DFT results

When Zn7Se2S4Te (#8) is calculated with r²SCAN+D3(BJ)-ATM, the hole eff. mass (directional harmonic avg.) is 0.394 m_0 and the mixing enthalpy with respect to Imm2 Zn7Se6Te and Imm2 Zn7S6Te is 5.059 meV/atom.
We ran r2SCAN on Pb3Si (Pmma) (remark: without LO-TO splitting) and found that its ω_max(Γ) is 273 1/cm.
We ran r2SCAN on RhNiP (#216) and found that its DOS near E_F (about ±0.2 eV) is 0.514 states/eV per atom, its average v_F is 4.620 10⁵ m/s, its unscreened plasma energy averaged over polarisation directions is 5.605 eV and its ⟨ρλ⟩ (orientational average) is 10.54 10⁻¹⁶ Ω m².
When SrClI (#129) (cell parameters taken from SrBrI) is calculated with G0W0+BSE, the BSE refractive index at 589 nm is 1.970.
We ran PBEsol on Cs2CaClI3 (Immm) and found that its VRH shear modulus G is 5.78 GPa, its Hill Young's modulus E_H is 15.30 GPa, its Poisson's ratio (Hill) is 0.325, its polycrystalline longitudinal sound velocity is 2.400 km/s, its speed of sound (shear waves, polycrystal) is 1.224 km/s and its θ_D^el is 115.3 K.
We ran LDA on Tl4BiSb3 (#139) and found that its cell volume per atom is 28 Å^3/atom.
We ran PBEsol on hcp V (#194) and found that its DOS near E_F (about ±0.2 eV) is 1.693 states/eV per atom, its average v_F is 3.356 10⁵ m/s and its structural energy difference ΔE relative to the bcc phase is 265.2 meV/atom.
When RhPt2Si (C2/m) is calculated with r2SCAN, the cell volume per atom is 14 Å^3/atom.
We ran LDA on Hf5Pd (P4/mmm) and found that its DOS near E_F (about ±0.2 eV) is 1.037 states/eV per atom.
When ScPd4ZnGa2 (#123) is calculated with PBEsol, the cell volume per atom is 15 Å^3/atom.
When ordered NiGa0.5Al0.5 (#225) is calculated with PBEsol, the electrical resistivity at 300 K is 7 μΩ·cm.
We ran MACE-MPA-0 (machine-learned potential) on LiLuAg2P2 (#164) and found that its formation energy from the elements is -0.6 eV per atom.
When CuGaC4P2N2 (#35) is calculated with GAM, the average high-frequency dielectric constant is 3.072 and the long-wavelength index of refraction (isotropic average) is 1.753.
When MgB2GeN4 (#121) (under uniaxial strain of +1.2% in the [100] direction) is calculated with r2SCAN, the cell volume per atom is 9 Å^3/atom.
We ran r2SCAN on BAlAs2 (Pmm2) (+3% biaxial strain in the (001) plane) and found that its cell volume per atom is 19 Å^3/atom.
When MgTaRh2 (I4/mmm) is calculated with PBEsol, the formation energy from the elements is -0.5 eV per atom.
When MgZn2SSe2 (#8) is calculated with r²SCAN+D3(BJ)-ATM, the formation energy from the elements is -1.1 eV per atom.
When ordered Ga0.8Al0.2Sb (#44) (sheared by +4.5% between the [001] and [010] axes) is calculated with B3PW91, the theoretical lowest direct band-gap energy E_dir is 0.918 eV. Measurements on Ga0.8Al0.2Sb (alloy, F-43m) find a band gap of 0.94 eV (300 K, cast ingot, p-type 8.6e17 to 2.8e18 cm-3, optical).
When Ti2Rh (I4/mmm) (-2.4% biaxial strain in the (001) plane) is calculated with HISS (remark: doubtful: the average over energy may be far from the value at the Fermi level itself, and can even change the other way), the DOS near E_F (about ±0.2 eV) is 0.335 states/eV per atom.
When defect stannite ZnIn2Se4 (#121) is calculated with PBEsol (remark: doubtful), the total (electronic + ionic) dielectric constant is 12.
When Mg4Se7O (#146) is calculated with LDA, the hole eff. mass (directional harmonic avg.) is 0.674 m_0.
When ordered CaAs0.5P3.5 (#1) is calculated with r2SCAN, the speed of sound (shear waves, polycrystal) is 3.083 km/s and the θ_D^el is 356.8 K.
We ran r2SCAN on SnNbGe2 (#26) and found that its cell volume per atom is 20 Å^3/atom.
We ran HSE06 on MnCr2Se4 (#2) (-1% biaxial strain parallel to (001)) and found that its net magnetic moment μ is 0.0 μB/atom.